First-principles data

We ran PBEsol on HSE06 geometries on Si_B-Si_B in h-boron nitride (defect charge +1, spin quantum number S = 1/2, quasi-C1 symmetry, lattice fixed at experiment) and found that its total boron spin population is 0.12 electrons, its total nitrogen spin population is 0.31 electrons and its total silicon spin population is 0.57 electrons.